| crystal | case | functional | remark | 0 K thermochemical threshold energy [eV] |
|---|---|---|---|---|
| the gas-phase dissociative ionization e⁻ + TaEtCl2 → TaCl2⁺ + C2H5 + 2 e⁻ | - | B2GP-PLYP-D3(BJ)//ωB97X-D3(BJ) | not checked against measurements; a ground state's spin is unsure | 10.59 |
| Al(AsH₃) + Cl⁺ + 2e⁻ channel in the electron ionization of gas-phase AlCl(AsH₃) | - | r2SCAN-D4//ωB97X-D3(BJ) | not checked against measurements | 17.94 |
| gas-phase dissociative ionization e⁻ + Ga(hfac) → Ga + hfac⁺ (rearranged) + 2 e⁻ | hfac: hexafluoroacetylacetonato | B2GP-PLYP-D3(BJ)//ωB97X-D3(BJ) | not checked against measurements | 14.80 |
| the gas-phase ion-pair formation e⁻ + IBr → I⁺ + Br⁻ + e⁻ | - | ωB97M-V//ωB97X-D3(BJ) | not checked against measurements | 8.70 |
| gas-phase dissociative electron attachment e⁻ + Mo(EtCp)2H2 → Mo(EtCp)2H + H⁻ | - | r2SCAN-D4//ωB97X-D3(BJ) | not checked against measurements | 2.09 |
| electron-impact ion-pair formation from gas-phase SnO(OH)₂ yielding rearranged SnO(OH)⁺ and the OH⁻ anion | - | B2GP-PLYP-D3(BJ)//ωB97X-D3(BJ) | not checked against measurements | 10.09 |
| the gas-phase dissociative ionization e⁻ + Se(OH)(OiPr) → Se(OiPr)⁺ + OH + 2 e⁻ | - | PBE0-D3(BJ)//ωB97X-D3(BJ) | not checked against measurements | 11.10 |
| IrO(OH) + O⁺ + 2e⁻ channel in the electron ionization of gas-phase IrO₂(OH) | - | CCSD(T)//ωB97X-D3(BJ) | not checked against measurements; some of this molecule's thresholds have a large triples correction | 18.02 |
| the gas-phase dissociative ionization e⁻ + InH3(OH2) → InH2(OH2) + H⁺ + 2 e⁻ | - | CCSD(T)//ωB97X-D3(BJ) | not checked against measurements | 16.72 |
| e + Mo(O)HCl → H + MoOCl+ + 2e (dissociative ionization, gas phase) | - | B2GP-PLYP-D3(BJ)//ωB97X-D3(BJ) | not checked against measurements | 11.09 |
| gas-phase ion-pair formation e⁻ + SiH2F(NsBu2) → SiHF(NsBu2)⁺ + H⁻ + e⁻ | - | PBE0-D3(BJ)//ωB97X-D3(BJ) | not checked against measurements | 9.36 |
| gas-phase dissociative ionization e⁻ + GeMeBr3 → GeBr3⁺ + CH3 + 2 e⁻ | - | CCSD(T)//ωB97X-D3(BJ) | not checked against measurements | 11.31 |
| F⁻ production by DEA to gas-phase GeHF₂Cl with GeHFCl as the neutral fragment | - | r2SCAN-D4//ωB97X-D3(BJ) | not checked against measurements | 2.00 |
| GeCl₂I + I⁺ + 2e⁻ channel in the electron ionization of gas-phase GeCl₂I₂ | - | r2SCAN-D4//ωB97X-D3(BJ) | not checked against measurements | 12.71 |
| F⁻ production by DEA to gas-phase NbF₂Cl₂ with NbFCl₂ as the neutral fragment | - | ωB97M-V//ωB97X-D3(BJ) | not checked against measurements | 2.20 |
| gas-phase DEA pathway from PH₂(NH₂) to the fragment anion NH₂⁻ and its neutral counterpart PH₂ | - | B2GP-PLYP-D3(BJ)//ωB97X-D3(BJ) | not checked against measurements | 2.49 |
| the gas-phase dissociative electron attachment e⁻ + SiHBrI → SiBrI + H⁻ | - | ωB97M-V//ωB97X-D3(BJ) | not checked against measurements | 1.19 |
| gas-phase dissociative ionization e⁻ + InH(OMe)2 → InH(OMe)⁺ + OCH3 + 2 e⁻ | - | CCSD(T)//ωB97X-D3(BJ) | not checked against measurements | 10.21 |
| gas-phase dissociative ionization e⁻ + GaMe2(NHtBu) → GaMe2⁺ + NHtBu + 2 e⁻ | - | B2GP-PLYP-D3(BJ)//ωB97X-D3(BJ) | not checked against measurements | 9.63 |
| gas-phase dissociative electron attachment e⁻ + EtCpH → C6H7 (SMILES [CH2]C1=CC=CC1) + CH3⁻ | parent molecule: 1-ethylcyclopentadiene | PBE0-D3(BJ)//ωB97X-D3(BJ) | not checked against measurements | 2.88 |
| gas-phase dissociative ionization e⁻ + Cu(acac)(PH3) → Cu(acac) + PH3⁺ + 2 e⁻ | acac: acetylacetonato | PBE0-D3(BJ)//ωB97X-D3(BJ) | not checked against measurements | 11.15 |
| the gas-phase dissociative electron attachment e⁻ + C6HF5 → C6F5⁻ + H | parent molecule: pentafluorobenzene | ωB97M-V//ωB97X-D3(BJ) | not checked against measurements | 1.88 |
| the gas-phase dissociative electron attachment e⁻ + WSF → WF⁻ + S | - | r2SCAN-D4//ωB97X-D3(BJ) | not checked against measurements | 4.81 |
| the gas-phase dissociative electron attachment e⁻ + CrCl2 → CrCl⁻ + Cl | - | B2GP-PLYP-D3(BJ)//ωB97X-D3(BJ) | not checked against measurements; a ground state's spin is unsure | 2.69 |
| gas-phase dissociative electron attachment e⁻ + ZrCl(OMe) → Zr(OMe) + Cl⁻ | - | r2SCAN-D4//ωB97X-D3(BJ) | not checked against measurements; a ground state's spin is unsure | 1.81 |
| gas-phase dissociative ionization e⁻ + AlH3(PMe3) → AlH3⁺ + PMe3 + 2 e⁻ | - | CCSD(T)//ωB97X-D3(BJ) | not checked against measurements | 11.55 |
| gas-phase ion-pair formation e⁻ + InCl(OEt) → In(OEt)⁺ + Cl⁻ + e⁻ | - | B2GP-PLYP-D3(BJ)//ωB97X-D3(BJ) | not checked against measurements | 6.71 |
| gas-phase ion-pair formation e⁻ + NEtMe → MeN=CH2⁺ + CH3⁻ + e⁻ | parent molecule: ethylmethylaminyl radical | B2GP-PLYP-D3(BJ)//ωB97X-D3(BJ) | not checked against measurements | 9.99 |
| the gas-phase dissociative electron attachment e⁻ + IrCp(NH3) → Ir(NH3)⁻ (as loosely held pieces) + Cp | - | PBE0-D3(BJ)//ωB97X-D3(BJ) | not checked against measurements | 2.78 |
| gas-phase dissociative ionization e⁻ + As(OEt)2 → As(OEt) + OEt⁺ (rearranged) + 2 e⁻ | - | ωB97M-V//ωB97X-D3(BJ) | not checked against measurements | 9.26 |
| electron-induced fragmentation of a free Mo(O₂CH)₃ molecule into Mo(O₂CH)₂ + O₂CH⁺ + 2e⁻ with the ion in a rearranged structure | - | PBE0-D3(BJ)//ωB97X-D3(BJ) | not checked against measurements | 11.60 |
| the gas-phase dissociative electron attachment e⁻ + Mo(NtBu)H → Mo(NtBu) + H⁻ | - | ωB97M-V//ωB97X-D3(BJ) | not checked against measurements; a ground state's spin is unsure | 2.25 |